First-principles data

* orthorhombic CaAg in Cmcm, (010) single crystal, in-plane transport perpendicular to [100], fully diffuse surface scattering (p = 0): r2SCAN + a Boltzmann size-effect model (remark: not checked against measurements; its bulk resistivity comes from a calculation that missed its lab check) thin-film resistivity at 295 K (5 nm thick) 15.9 μΩ cm, thin-film resistivity at 295 K (10 nm thick) 12.1 μΩ cm, thin-film resistivity at 295 K (20 nm thick) 9.94 μΩ cm
* Heusler LuCu2In, (111) single crystal, transport along [10-1], fully diffuse surface scattering (p = 0): r2SCAN + a Boltzmann size-effect model (remark: not checked against measurements; its bulk resistivity comes from a calculation that missed its lab check) thin-film resistivity at 295 K (5 nm thick) 32.0 μΩ cm, thin-film resistivity at 295 K (10 nm thick) 22.8 μΩ cm, thin-film resistivity at 295 K (20 nm thick) 18.1 μΩ cm
* orthorhombic Ni3Sn in Pmmn, (101) surface on top, current in-plane and orthogonal to [010], single-crystal, purely diffuse surfaces, a the shorter of the a and b axes: r2SCAN + a Boltzmann size-effect model (remark: not checked against measurements; its bulk resistivity comes from a calculation that missed its lab check) thin-film resistivity at 295 K (5 nm thick) 17.8 μΩ cm, thin-film resistivity at 295 K (10 nm thick) 12.7 μΩ cm, thin-film resistivity at 295 K (20 nm thick) 9.91 μΩ cm
* Ca2MgPd2 in Immm, (100) top surface, current along [010], single crystal with fully diffuse surfaces: r2SCAN + a Boltzmann size-effect model (remark: not checked against measurements; its bulk resistivity comes from a calculation that missed its lab check) thin-film resistivity at 295 K (5 nm thick) 17.3 μΩ cm, thin-film resistivity at 295 K (10 nm thick) 12.7 μΩ cm, thin-film resistivity at 295 K (20 nm thick) 10.1 μΩ cm